Q: What does HSE06-D3(BJ)//r2SCAN+rVV10 with a CCSD(T) cluster correction give for the etch step (*O)2SiCl2 + HF(g) → (*O)SiCl2F + *OH (HF breaking the Si-O back bond; once the site has reacted with 1 HCl) on SiO2 (amorphous, OH surface density 4.1/nm²) (1.45 nm² slab cell, reaction at the Si with starting bonds of 1.60 and 1.61 Å to O and 2.02 and 2.04 Å to Cl, of which the 1.61 Å one is cleaved) (remark: r2SCAN+rVV10 missed its lab check on barriers; one patch of a glass that a learned potential made; one site of one small amorphous model; the surface is metastable, as it has a lower form)?
A: The activation energy from the adsorbed state is 1.66 eV, the barrier height relative to the separated reactants is 1.04 eV and the backward barrier is 1.64 eV.

Q: What does optB88-vdW//r2SCAN+rVV10 give for the reaction HfI4 → HfI3* + I* at a full inhibitor layer of bis(dimethylamino)dimethylsilane (bound by SiMe2(NMe2)2 → SiC4H12N* + C2H6N*; 1.3 per nm²) on bare W(110) slab (simulation cell cross-section 1.48 nm²) (remark: not checked against measurements; the inhibitors move aside, over an unknown barrier)?
A: The ΔE, separated reactants → adsorbed products is -0.71 eV.

Task: estimate the HSE06 result for interstitial Co in diamond cubic Si in Fd-3m (charge +1, spin 1, about Td symmetry, nucleus: Si with 4 Si at 2.35 to 2.36 Å, 4.73 Å from the atom with the most spin, mean of 4 alike) (remark: the isotropic part lacks core polarization).
Answer: ²⁹Si principal hyperfine coupling constant (smallest in magnitude) 0.16 MHz, median-magnitude eigenvalue of A(²⁹Si) 0.62 MHz and largest-magnitude principal value of the ²⁹Si hyperfine tensor 0.62 MHz

Q: What does rev-vdW-DF2 give for the band of the bend of OH bonded to two Hf (the higher in wavenumber of 2 such; 2 modes per cell) at the reacting site before the step OH* + EtSH → SEt* + H2O on (-111) facet of monoclinic HfO2 hydroxylated to 2.3 terminal and 2.3 bridging OH sites per nm² (supercell cross-section 1.3 nm²) (remark: such values missed their lab check in r2SCAN+rVV10)?
A: The intensity-weighted band center in the harmonic approximation is 1075 1/cm.

Task: estimate the rev-vdW-DF2 result for the dissociation of adsorbed Al(CH3)F into adsorbed Al(CH3) and F on Rh(111) (remark: this method puts whole depositions too far uphill).
Answer: reaction energy for separately adsorbed reactants and products 1.36 eV

Q: What does RPBE on r2SCAN geometries give for titanium on the molybdenum sublattice at the γus configuration for (112) slip by 1/2[11-1] in molybdenum in Im-3m (remark: not checked against measurements)?
A: The segregation energy at the site closest to the fault plane (negative = bound) is 0.117 eV and the segregation energy at the lowest-energy site near the fault (negative = bound) is 0.094 eV.

Q: What does B2GP-PLYP-D3(BJ)//ωB97X-D3(BJ) give for the gas-phase ion-pair formation e⁻ + Hf(vinyl)Cl3 → HfCl3⁺ + C2H3⁻ + e⁻ (remark: not checked against measurements)?
A: The thermochemical threshold Eth(0 K) is 10.95 eV.

Q: What does r2SCAN+rVV10 give for Mg-Zr co-doped h-BN-like GaN (12.5% Mg, 12.5% Zr of cation sites), constrained to be planar (zero stress, one Ga36Mg6Zr6N48 special quasirandom structure (SQS))?
A: The effective coordination number of Ga is 3.7, the average bond length of Ga is 1.968 Å, the effective coordination number of Zr is 4.4, the average bond length of Zr is 2.098 Å, the effective coordination number of Mg is 4.3 and the average bond length of Mg is 2.102 Å.

Task: estimate the r²SCAN result for an In atom (bonded to 4 O; 3.37 Å from the defect) at an O vacancy (charge +2; the missing O was bonded to 2 In and 1 Ga; nearest metals Ga at 2.1 Å, In at 2.5 Å, In at 2.5 Å, Ga at 2.6 Å and Ga at 3.3 Å) in amorphous-phase InGaZnO4 (remark: not checked against measurements; a learned potential made the glass; without the cell's charged background, about 0.2 eV higher per unit of positive charge; with the core hole its sign may differ).
Answer: ΔEB(In 1s, initial state) with respect to the pristine-film In average -0.05 eV and initial-state ΔBE(In 1s) vs. the same atom without the defect 0.07 eV

Q: What does LC-ωPBE-D3(BJ)/SMD//B3LYP-D4 give for Si cluster model Si(SiH3)3-H undergoing Si-H oxidation by H2SO5 in water (3 additional explicit water molecules, 1 M preassociated etchant, single-step oxidation) (remark: this method missed its lab check; B3LYP-D4 and ωB97M-V disagree, so the saddle may be misplaced)?
A: The ΔG‡ at 25 °C (maximum rise in G from the reactants or any prior minimum) is 157.3 kJ mol⁻¹ and the log10 k (Eyring, per bond, k in s⁻¹, 25 °C, 1 M preassociated etchant) is -14.8.

Task: estimate the ωB97M-V/SMD//B3LYP-D4 with no outer waters result for Ag(NH2OH)(H2O)3⁺ (aq) (roughly seesaw, singlet, ligand bound by 1 amine N, protonated at O on N; ligand, in any protonation state: hydroxylamine).
Answer: Ag partial atomic charge (IAO) 0.73 e, sum of IAO partial charges over the atoms of the NH2OH ligand 0.06 e, IAO charge per coordinated H2O (avg.) 0.07 e and partial charge on the most positive H atom from intrinsic atomic orbital analysis 0.430 e

Task: estimate the HSE06 result for chlorine incorporated in place of oxygen in an amorphous In-Zn-O network (In-to-Zn ratio of 1 to 2) (EF at the CBM, chemical potentials referenced to ½Cl2 and ½O2) (remark: a learned potential made the glass; not checked against measurements; some of its traps are shallow in r2SCAN, and may ionise in a larger cell).
Answer: root-mean-square deviation of the formation energy from its site average, charge -1 0.93 eV

Q: What does B2GP-PLYP-D3(BJ)//ωB97X-D3(BJ) give for the gas-phase electron-impact dissociative ionization FeBr2(CO)4 + e⁻ → Br⁺ + FeBr(CO)4 + 2e⁻ (remark: not checked against measurements; the double hybrid and the other functionals disagree)?
A: The thermochemical threshold Eth(0 K) is 13.00 eV.

Task: estimate the ωB97M-V//ωB97X-D3(BJ) result for the gas-phase dissociative electron attachment e⁻ + SiCl2(NMe3) → SiCl(NMe3)⁻ (as loosely held pieces) + Cl (remark: not checked against measurements).
Answer: thermochemical threshold Eth(0 K) 4.39 eV

Q: What does r²SCAN give for interstitial B at the Σ3 (111)[1-10] symmetric tilt grain boundary in CsCl-type NiAl (most stable interstitial site, one solute atom per 0.57 nm²) (remark: not checked against measurements)?
A: The E_seg relative to a bulk NiAl interstitial site (negative = bound) is -1.51 eV.

Q: What does PBE0-D3(BJ)//ωB97X-D3(BJ) give for the gas-phase electron-impact dissociative ionization e + CH3CF=CH2 → H⁺ + CH3CFCH + 2e (parent molecule: 2-fluoropropene)?
A: The thermochemical threshold Eth(0 K) is 18.40 eV.

Q: What does rev-vdW-DF2 give for CuCl on chlorine-covered, Al-terminated θ-CuAl2(001) (Cl coverage 5.5 nm⁻²) (cell cross-section 1.46 nm^2) (remark: this method missed its lab check on clean surfaces; the layer rearranges into a higher form than its reference, and a lower one may exist; an adsorbed state may be short-lived)?
A: The weakening of adsorption relative to the clean surface (positive if weaker) is 0.66 eV.

Q: What does RPBE//rev-vdW-DF2 give for CH3CH2CH2CH2(ads) on Pt(111) (remark: the same calculation in rev-vdW-DF2 missed its lab check)?
A: The ΔEf [CH4(g)/H2(g) reference] is 3.19 eV.

Q: What does r2SCAN ΔSCF give for an In atom (neighbours O at 2.17, 2.17, 2.23, 2.24, 2.27 and 2.62 Å; H at 2.00 Å; nearest metal In at 3.29 Å; 2.0 Å from the defect) at an O vacancy holding one H (charge +1; as H on metal; the missing O was bonded to 3 In; nearest metals In at 2.0 Å, In at 2.1 Å, In at 2.2 Å, In at 3.7 Å and In at 3.7 Å) in amorphous In-Ga oxide (In:Ga = 3:1) (remark: not checked against measurements; a learned potential made the glass; without the cell's charged background, about 0.2 eV higher per unit of positive charge)?
A: The ΔBE(In 3d) relative to the In mean in the defect-free film is 0.30 eV.

Task: estimate the r²SCAN result for an In atom (neighbours O at 2.12, 2.14, 2.15, 2.19 and 2.21 Å; H at 1.95 Å; nearest metal Ga at 3.09 Å; 1.95 Å from the defect) at an O vacancy holding one H (charge +1; as H on metal; the missing O was bonded to 3 In and 1 Ga; nearest metals In at 2.2 Å, In at 2.3 Å, Zn at 2.8 Å, In at 2.8 Å and Ga at 3.3 Å) in amorphous In-Ga-Zn-O (In:Ga:Zn = 4:1:1) (remark: such values missed their lab check, which had only other elements; a learned potential made the glass).
Answer: ¹¹⁵In quadrupole coupling C_Q (eQV_zz/h) 66 MHz and quadrupole asymmetry parameter η 0.55

Q: What does PBE0-D3(BJ) give for the gas-phase reaction Al(iBu)3 + H2O → Al(iBu)2(OH) + isobutane (remark: not checked against measurements)?
A: The enthalpy change of the reaction at 298 K is -138.0 kJ mol⁻¹ and the reaction entropy at 298 K and 1 bar is 30 J/(mol K).

Task: estimate the HSE06 result for a threefold-coordinated Si with two C and one N neighbours and an unpaired dangling bond, near the nitrided SiO2/4H-SiC(11-20) interface (0.6 Å into the 4H-SiC from interface 2, total charge 0, reaction: Si-H + H2O → Si-OH + H2) (remark: one path at one site in one model; an end point may not be fully relaxed; not checked against measurements).
Answer: ΔE‡ (forward) 0.56 eV, backward barrier 2.47 eV and energy difference between final and initial states, E_f − Ei -1.91 eV

Task: estimate the r2SCAN on r2SCAN+rVV10 geometries result for the reaction Si-N + HCl → Si-Cl + H-N of one molecule with one Si-N bond in vitreous Si3N4 (single reaction site picked for a low TS: breaking bond 1.74 Å, first shell of attacked Si 4 N, first shell of leaving N 3 Si, angles to the bond at leaving atom 91° and 124°) (remark: the same calculation in r2SCAN+rVV10 missed its lab check on reaction energies; a learned potential made the glass; the molecule falls apart with no barrier; the attacked bond doesn't fully break).
Answer: reaction energy ΔE referenced to the isolated molecule and the bare glass, negative if favorable 1.97 eV

Q: What does PBE0-D3(BJ) give for gaseous PdBr?
A: The permanent electric dipole moment is 4.63 D, the E(HOMO) is -7.03 eV, the calculated HOMO/LUMO gap, ΔEH-L is 2.90 eV, the ZPVE is 1.5 kJ mol⁻¹, the S°_298 is 262 J/(mol K) and the wavenumber of the strongest IR-active mode in the harmonic approximation is 259 1/cm.

Task: estimate the RPBE//r2SCAN+rVV10 result for the reaction CuCl* + PMe3(g) → CuCl(PMe3)* at the added Cu atom (originally bonded to 3 Cu) on Cu(111) with a single adatom (1.37 nm^2 surface supercell) (remark: not checked against measurements).
Answer: reaction energy for uptake of the ligand -0.96 eV

Q: What does RPBE give for a single adsorbed Ru atom at a B step on Ru(0001) with a triangular microfacet and an ordered Ti in every third edge site (remark: the adatom is metastable, as it's lower once it enters or rearranges the surface; functionals disagree on its spin; the added element's arrangement is assumed)?
A: The energy at the lower step edge relative to the terrace is -0.423 eV.

Task: estimate the CCSD(T)//ωB97X-D3(BJ) result for the gas-phase EI fragmentation pathway InH2(AsH3) + e⁻ → [InH2]⁺ + AsH3 + 2e⁻ (remark: not checked against measurements).
Answer: thermochemical threshold Eth(0 K) 6.92 eV

Q: What does r2SCAN+rVV10//rev-vdW-DF2 give for CH3CH2CH adsorbed on Si-terminated Mo3Si(110) (remark: the same calculation in rev-vdW-DF2 missed its lab check)?
A: The ΔEf [CH4(g)/H2(g) reference] is 2.28 eV.

Q: What does r²SCAN give for wurtzite-type GaN ((0001) thin film, +2% epitaxial strain, lowest unconstrained path found for ferroelectric switching of 48 f.u.) (remark: not checked against measurements)?
A: The ferroelectric switching barrier is 109.5 meV per formula unit.

Task: estimate the PBE0-D3(BJ)//ωB97X-D3(BJ) result for gas-phase OH⁺ formation via e⁻ + MgH(OH) → MgH + OH⁺ + 2e⁻ (remark: not checked against measurements).
Answer: thermochemical threshold Eth(0 K) 17.44 eV

Q: What does r2SCAN-D4//ωB97X-D3(BJ) give for gas-phase OH⁺ formation via e⁻ + BH(OH) → BH + OH⁺ + 2e⁻ (remark: not checked against measurements)?
A: The thermochemical threshold Eth(0 K) is 18.97 eV.

Q: What does LAK on r2SCAN geometries give for an O atom (bonded to 1 In and 3 Zn; 2.71 Å from the defect) at an O vacancy holding two H (charge 0; as two H on metals; the missing O was bonded to 2 In and 2 Zn; nearest metals Zn at 1.9 Å, Zn at 2.3 Å, In at 2.4 Å, In at 2.6 Å and Zn at 2.7 Å) in amorphous In-Zn oxide (In:Zn = 1:3) (remark: such values missed their lab check; a learned potential made the glass; includes a lasting rearrangement of the glass)?
A: The C_Q(¹⁷O) is 1.84 MHz.